Relaxed structures from a DFT study of these cases:
- Mo(CO)6 adsorbed on a full inhibitor layer of ethanethiol (bound by EtSH → C2H5S* + ½ H2; 6.1 per nm²) on bare W(110)
- the reaction Mo(CO)6 → Mo(CO)5* + CO* at a full inhibitor layer of ethanethiol (bound by EtSH → C2H5S* + ½ H2; 6.1 per nm²) on bare W(110)
- the reaction [C2H5S]* + Mo(CO)6 → [C2H5S]Mo(CO)5* + CO at a full inhibitor layer of ethanethiol (bound by EtSH → C2H5S* + ½ H2; 6.1 per nm²) on bare W(110)
- Mo(CO)6 adsorbed on a full inhibitor layer of ethanethiol (bound by EtSH → C2H5S* + ½ H2; 6.1 per nm²), less one molecule per cell, on bare W(110)
- the reaction Mo(CO)6 → Mo(CO)5* + CO* at a full inhibitor layer of ethanethiol (bound by EtSH → C2H5S* + ½ H2; 6.1 per nm²), less one molecule per cell, on bare W(110)
- the reaction [C2H5S]* + Mo(CO)6 → [C2H5S]Mo(CO)5* + CO at a full inhibitor layer of ethanethiol (bound by EtSH → C2H5S* + ½ H2; 6.1 per nm²), less one molecule per cell, on bare W(110)

They can include metastable forms and reference structures, such as a clean host or a free molecule. Learned potentials proposed many of the starting structures, and made any amorphous part.

A slab (C22H40MoO6S8W84), relaxed in r2SCAN+rVV10 with the first 42 atoms held:
161
Lattice="12.9382 0 0 -5.9863 11.47 0 0 0 30" pbc="T T F"
W 3.862 0.273 6
W 11.586 0.819 6
W 6.373 1.365 6
W 1.159 1.912 6
W 8.883 2.458 6
W 3.669 3.004 6
W -1.545 3.55 6
W 6.179 4.096 6
W 0.965 4.643 6
W 8.69 5.189 6
W 3.476 5.735 6
W -1.738 6.281 6
W 5.986 6.827 6
W 0.772 7.374 6
W 8.497 7.92 6
W 3.283 8.466 6
W -1.931 9.012 6
W 5.793 9.558 6
W 0.579 10.104 6
W -4.635 10.651 6
W 3.09 11.197 6
W 0 0 8.235
W 7.724 0.546 8.235
W 2.51 1.092 8.235
W 10.235 1.639 8.235
W 5.021 2.185 8.235
W -0.193 2.731 8.235
W 7.531 3.277 8.235
W 2.317 3.823 8.235
W 10.042 4.37 8.235
W 4.828 4.916 8.235
W -0.386 5.462 8.235
W 7.338 6.008 8.235
W 2.124 6.554 8.235
W -3.09 7.101 8.235
W 4.635 7.647 8.235
W -0.579 8.193 8.235
W 7.145 8.739 8.235
W 1.931 9.285 8.235
W -3.283 9.832 8.235
W 4.441 10.378 8.235
W -0.772 10.924 8.235
W 11.574 0.809 10.436
W 1.142 1.912 10.44
W -1.553 3.542 10.44
W 0.96 4.629 10.434
W 5.982 6.857 10.411
W 0.611 10.096 10.424
W 3.869 0.27 10.496
W 6.388 1.374 10.477
W 8.882 2.463 10.486
W 3.664 2.985 10.492
W 6.166 4.104 10.474
W 8.702 5.22 10.511
W 3.461 5.728 10.459
W -1.746 6.253 10.499
W 0.79 7.374 10.471
W 8.508 7.924 10.538
W 3.28 8.47 10.457
W -1.941 8.987 10.491
W 5.785 9.558 10.454
W -4.63 10.634 10.506
W 3.068 11.191 10.468
W 12.884 0 12.615
W 10.254 1.604 12.642
W -0.216 2.708 12.607
W 4.833 4.992 12.612
W -0.356 5.412 12.637
W 2.107 6.472 12.62
W 4.628 7.67 12.606
W -0.527 8.195 12.604
W 4.421 10.413 12.621
W -0.689 10.781 12.58
W 2.309 1.054 12.694
W 4.975 2.133 12.747
W 7.531 3.428 12.688
W 2.331 3.808 12.711
W 7.215 6.111 12.67
W 7.075 8.77 12.739
W 7.679 0.607 12.751
W 10.098 4.253 12.789
W 1.946 9.304 12.829
W -3.199 9.911 12.757
W -3 7.011 12.898
C 4.057 3.551 13.941
C 8.302 5.029 14.028
C 6.848 2.092 14.119
S 3.945 0.287 14.289
O 9.554 5.501 14.373
S 3.072 7.805 14.394
S 1.278 2.486 14.528
S -0.967 6.806 14.525
S -4.067 8.506 14.493
S 5.922 10.188 14.524
S 1.256 10.681 14.742
S 9.942 2.675 14.772
O 4.563 4.448 14.775
O 6.71 2.232 15.363
Mo 6.653 4.554 15.501
H 12.118 0.768 15.748
H 8.75 0.737 15.82
H -0.799 2.935 15.763
H 0.955 7.188 15.799
C 6.373 6.412 15.895
H 3.369 10.547 15.878
H -5.369 11.222 15.91
H 2.718 3.757 16.009
H 1.061 4.361 15.969
C 2.496 11.175 16.045
C 6.479 11.23 15.97
C 3.791 0.06 16.122
C 11.133 3.209 16.06
C 1.673 3.465 16.092
H -1.887 4.296 16.063
C -0.083 7.367 16.061
H -0.235 8.447 16.129
H -2.374 8.567 16.094
C 3.214 7.951 16.246
C -3.391 8.195 16.205
H -3.369 7.109 16.264
O 6.208 7.492 16.312
H -1.703 10.576 16.316
H -3.272 11.427 16.266
H 3.936 5.925 16.427
H 4.142 8.505 16.378
H 4.002 2.155 16.607
C 8.224 4.825 16.612
H 2.37 8.565 16.551
H 5.469 1.225 16.784
C 4.394 1.188 16.92
C 3.258 6.608 16.935
H 2.276 6.137 16.974
H -0.292 5.55 17.216
C 5.848 4.31 17.32
C -0.5 6.618 17.307
H -4.227 9.884 17.295
C 5.959 10.692 17.287
H 1.934 1.773 17.418
C 10.713 2.621 17.398
C 1.372 2.705 17.365
O 9.057 5.143 17.361
C -4.099 8.806 17.386
H 6.179 9.633 17.399
H 4.881 10.826 17.367
C 1.916 11.063 17.439
H 10.969 1.565 17.471
H 0.316 2.467 17.468
H 9.637 2.715 17.544
H -1.562 6.727 17.525
H 7.869 8.347 17.548
H 7.13 0.345 17.595
H 1.477 10.082 17.639
H 4.163 1.047 17.979
H 3.616 6.743 17.959
H 6.425 11.23 18.118
H 11.2 3.153 18.219
H 1.668 3.312 18.226
H 0.064 6.997 18.165
H 2.697 11.236 18.186
H -3.486 8.62 18.273
O 5.479 4.268 18.413
